| compound | symmetry | system | functional | remark | result |
|---|---|---|---|---|---|
| Au2Zn2Al(010) surface | Cmc2_1 | 13.7 Å thick film | hybrid DFT (HSE06) | - | density of states N(E) averaged over approximately EF ± 0.2 eV 0.308 states/eV per atom |
| Ca2LaAu2(100) surface | P4/mbm | 11.8 Å thick film | HISS | doubtful | density of states N(E) averaged over approximately EF ± 0.2 eV 0.577 states/eV per atom |
| LuCu2Si2 | I4/mmm | (100) surface, 3.9 Å film | hybrid DFT (HSE06) | - | density of states N(E) averaged over approximately EF ± 0.2 eV 0.191 states/eV per atom |
| MgSnP(100) surface | P4/nmm | 13.1 Å thick film | DFT (r2SCAN) | doubtful | density of states N(E) averaged over approximately EF ± 0.2 eV 0.267 states/eV per atom |
| MoNi4(101) surface | I4/m | 6.0 Å thick film | hybrid DFT (HSE06) | - | density of states N(E) averaged over approximately EF ± 0.2 eV 0.649 states/eV per atom |
| Ni3InAl2 | - | thin film exposing the (110) face, ~8 Å thick, indexed on the ordered crystal's axes, outermost Al replaced by Mg | hybrid DFT (HSE06) | - | density of states N(E) averaged over approximately EF ± 0.2 eV 0.327 states/eV per atom |
| CaTaGe | P4/nmm | (101) surface, 3.6 Å film | r2SCAN+SOC | - | density of states N(E) averaged over approximately EF ± 0.2 eV 0.834 states/eV per atom |
| PtPdTeSe3 | Pc | (010) surface, 18.0 Å film | DFT (r2SCAN) | - | density of states N(E) averaged over approximately EF ± 0.2 eV 0.372 states/eV per atom |
| Pd6Ag2B | Fm-3m | - | r2SCAN+SOC | - | density of states N(E) averaged over approximately EF ± 0.2 eV 0.349 states/eV per atom |
| MgZn2-type YRu2(10-10) surface | - | 9.0 Å thick film | hybrid DFT (HSE06) | - | density of states N(E) averaged over approximately EF ± 0.2 eV 0.652 states/eV per atom |
| VWMoGe6(100) surface | Fmm2 | 4.6 Å thick film | WC | - | density of states N(E) averaged over approximately EF ± 0.2 eV 0.662 states/eV per atom |
| HfMoN | P4/nmm | - | DFT (LDA) | - | density of states N(E) averaged over approximately EF ± 0.2 eV 0.403 states/eV per atom |
| Mo2C | R-3m | - | WC | - | density of states N(E) averaged over approximately EF ± 0.2 eV 0.556 states/eV per atom; Fermi velocity averaged over the Fermi surface 5.373 10⁵ m/s |
| InGaNSb | Pmn2_1 | - | GAM | - | density of states N(E) averaged over approximately EF ± 0.2 eV 0.158 states/eV per atom |
| NbW2Mo | - | thin film exposing the (010) face, ~9 Å thick, indexed on the ordered crystal's axes | DFT (r2SCAN) | - | density of states N(E) averaged over approximately EF ± 0.2 eV 0.653 states/eV per atom |
| TiAg4(100) surface | I4/m | 12.8 Å thick film | HSEsol | doubtful: the average over energy may be far from the value at the Fermi level itself, and can even change the other way | density of states N(E) averaged over approximately EF ± 0.2 eV 0.455 states/eV per atom |
| SrPd2Al(10-10) surface | P6_3/mmc | 3.8 Å thick film | GAM | - | density of states N(E) averaged over approximately EF ± 0.2 eV 0.556 states/eV per atom |
| Mn2Co3Al | Cmmm | - | optB88-vdW | - | density of states N(E) averaged over approximately EF ± 0.2 eV 0.425 states/eV per atom; spin polarization near the Fermi level 90.42 %; maximum atom-resolved spin moment 2.694 μB |
| TiVC | I-4m2 | (100) surface, 4.1 Å film | WC | - | density of states N(E) averaged over approximately EF ± 0.2 eV 0.688 states/eV per atom |
| Au3CuIn(100) surface | Pmmn | 8.3 Å thick film | hybrid DFT (HSE06) | doubtful | density of states N(E) averaged over approximately EF ± 0.2 eV 0.271 states/eV per atom |
| TaNb3Mo(100) surface | P-1 | 10.3 Å thick film | HISS+SOC | - | density of states N(E) averaged over approximately EF ± 0.2 eV 0.765 states/eV per atom |
| Hf4ZnAlN2(11-20) surface | P-6m2 | 8.0 Å thick film | MS0 | - | density of states N(E) averaged over approximately EF ± 0.2 eV 0.559 states/eV per atom |
| Al | - | thin film exposing the (001) face, t ≈ 12 Å, outermost Al atoms replaced with Cu | DFT (LDA) | - | density of states N(E) averaged over approximately EF ± 0.2 eV 0.368 states/eV per atom |
| Li3OsO4 | C2/m | (010) surface, 7.2 Å film | r2SCAN+D3(BJ) | not the ground state | density of states N(E) averaged over approximately EF ± 0.2 eV 0.171 states/eV per atom; spin polarization near the Fermi level -13.83 %; maximum atom-resolved spin moment 1.330 μB |
| Pt4NiAu | P4/mmm | - | mBEEF | - | density of states N(E) averaged over approximately EF ± 0.2 eV 0.866 states/eV per atom; maximum atom-resolved spin moment 1.081 μB |
| CaLa2Ag6(10-10) surface | P6/mmm | 7.1 Å thick film | DFT (r2SCAN) | doubtful | density of states N(E) averaged over approximately EF ± 0.2 eV 0.784 states/eV per atom |
| Ca4Ag2ZnGa | R-3m | - | WC | - | density of states N(E) averaged over approximately EF ± 0.2 eV 0.563 states/eV per atom |
| EuGa2Al2 | I4/mmm | (100) surface, 4.2 Å film | DFT (r2SCAN) | - | density of states N(E) averaged over approximately EF ± 0.2 eV 0.712 states/eV per atom; spin polarization near the Fermi level 70.12 %; maximum atom-resolved spin moment 7.019 μB |
| MgMnPd6(100) surface | I4mm | 5.8 Å thick film | DFT-PBEsol | - | density of states N(E) averaged over approximately EF ± 0.2 eV 0.823 states/eV per atom; spin polarization near the Fermi level 13.13 %; maximum atom-resolved spin moment 4.102 μB |
| Ag3ZnIn8(111) surface | Pm-3m | 11.3 Å thick film | hybrid DFT (HSE06) | doubtful | density of states N(E) averaged over approximately EF ± 0.2 eV 0.391 states/eV per atom |
| WRuCu2Al6(010) surface | Amm2 | 6.4 Å thick film | DFT-PBEsol | doubtful | density of states N(E) averaged over approximately EF ± 0.2 eV 0.445 states/eV per atom |
| Nb3WMo2 | Cm | - | HISS | - | density of states N(E) averaged over approximately EF ± 0.2 eV 0.535 states/eV per atom |